Computed values

formula & space group & system & functional & result \\
\hline
Ti2VIr & Fm-3m & - & WC & density of states within about 0.4 eV of the Fermi level 1.062 states/eV per atom; spin polarisation near the Fermi level -34.53 %; largest spin moment on one atom 1.127 μB; magnetocrystalline anisotropy (positive for an easy axis) 0.000 meV/atom; magnetocrystalline anisotropy per volume (positive for an easy axis) 0.000 MJ/m³; orbital moment of the most magnetic element 0.005 μB \\
trigonal La$_3$AgAl$_3$Ge$_2$ & P31m & neutral aluminum self-interstitial (Al$_\text{i}$), supercell size: 27 atoms & DFT (PBEsol) & density of states within about 0.4 eV of the Fermi level 0.489 states/eV per atom \\